With r2SCAN meta-GGA, we obtain for Ag2HgGeS4 in Pc, No. 7 (remark: signs depend on the cell's orientation) an optical-phonon contribution to the Pockels tensor element r11 of 3.67 pm/V, an optical-phonon contribution to the Pockels tensor element r21 of -3.86 pm/V, an optical-phonon contribution to the Pockels tensor element r23 of 1.94 pm/V, an optical-phonon contribution to the Pockels tensor element r13 of -1.49 pm/V, an optical-phonon contribution to the Pockels tensor element r62 of -2.21 pm/V and an optical-phonon contribution to the Pockels tensor element r42 of 0.38 pm/V. Calculations on Ba2FeInO5 in Imma, No. 74 with r2SCAN+U yield an E_f of -2.42 eV atom⁻¹. With r2SCAN+rVV10, we obtain for Sr2ZnSbN in P21/m, No. 11 (at T = 600 K) a cubic-to-harmonic force ratio in percent at classical thermal displacements of 27, a percentage contribution of four-phonon processes to the scattering of heat-carrying phonons of 13 and a coherence contribution to lattice thermal conductivity in percent of 11. Calculations on wurtzite aluminum antimonide with r2SCAN meta-GGA yield a no of 3.139 and a n (E ∥ c) of 3.208. Experimentally, AlSb (F-43m) has a refractive index of 3.18. Experimentally, AlSb (cubic, F-43m) has a refractive index of 3.3 (at 1058 nm). With r2SCAN meta-GGA, we obtain for BaAl4S7 in Pmn21, No. 31 (at T = 600 K) an upper cut-off frequency enclosing 50% of the integrated spectral thermal conductivity κ(ω) of 132 cm^-1 and an upper cut-off frequency enclosing 90% of the integrated spectral thermal conductivity κ(ω) of 433 cm^-1. Calculations on BiMnInO6 in P-31c, No. 163 with r2SCAN+U yield a lattice vibrational free energy at 50 K of 68 meV/atom, a lattice vibrational free energy at 100 K of 67 meV/atom, a lattice vibrational free energy at 200 K of 59 meV/atom, a lattice vibrational free energy at 298 K of 43 meV/atom, a lattice vibrational free energy at 600 K of -40 meV/atom and a lattice vibrational free energy at 1000 K of -205 meV/atom. Calculations on SrBi2Te4 in R-3m, No. 166 with r2SCAN+rVV10 yield a root-mean-square displacement of Sr along one axis at 0 K of 0.045 Å, a root-mean-square displacement of Bi along one axis at 0 K of 0.038 Å and a root-mean-square displacement of Te along one axis at 0 K of 0.041 Å. With r2SCAN and HSE06, we obtain for ScCrS3 in R-3, No. 148 an ion-clamped dielectric constant of 8.17, an ionic dielectric constant ε_ion of 8.43, a refraction index of 2.86, a birefringence δ of 0.027, an electronic zero-frequency reflectivity R(0) of 0.232 and an electronic polarizability of 16.1 Å³ per formula unit. Calculations on HfAsS in Immm, No. 71 with PBEsol with spin–orbit coupling yield a superconducting critical temperature Tc at μ* = 0.10 of 0.00 K and a superconducting critical temperature Tc at μ* = 0.16 of 0.00 K. With r2SCAN with spin–orbit coupling, we obtain for mobile electrons in calcium pentafluoroaluminate in P21/c, No. 14 a S at carrier concentration 1e+18 cm⁻³ and T = 900 K of -565 μV K⁻¹, a S at carrier concentration 1e+19 cm⁻³ and T = 900 K of -368 μV K⁻¹ and a S at carrier concentration 1e+20 cm⁻³ and T = 900 K of -182 μV K⁻¹. Calculations on Ca2CrTaO6 in P21/c with r2SCAN+U yield a Ca a-axis RMS displacement at 298 K of 0.079 Å, a b-axis RMS displacement of Ca at 298 K of 0.079 Å, an rms vibrational amplitude of calcium in the c direction at 298 K of 0.081 Å, a Cr a-axis RMS displacement at 298 K of 0.053 Å, a b-axis RMS displacement of Cr at 298 K of 0.052 Å and an rms vibrational amplitude of chromium in the c direction at 298 K of 0.052 Å. With r2SCAN with spin–orbit coupling, we obtain for mobile electrons in Al4Sb3As in P-43m, No. 215 a S at carrier concentration 1e+18 cm⁻³ and T = 900 K of -523 μV K⁻¹, a S at carrier concentration 1e+19 cm⁻³ and T = 900 K of -340 μV K⁻¹, a S at carrier concentration 1e+20 cm⁻³ and T = 900 K of -200 μV K⁻¹ and a S at carrier concentration 1e+21 cm⁻³ and T = 900 K of -106 μV K⁻¹.